Computed values

According to AM05, HgIn2TeSe3 [Cm] has an enthalpy of mixing ΔH_mix from the P-42m end members HgIn2Se4 and HgIn2Te4 of 3.256 meV per atom.